Computed values

r²SCAN run on Sc₆In₂O(202̄1) slab [No. 164] (remark: on (20−21), next to Sc) finished: kinetic barrier to dissociation of surface-bound N₂ with the r2SCAN meta-GGA = 0.75 eV, r2SCAN energy of N₂ fragments coadsorbed on neighboring sites = -7.58 eV
r2SCAN+U run on Ba₇La₁₆Cu₄Pt₄VO₄₀ [No. 5] finished: bulk modulus B = 117 GPa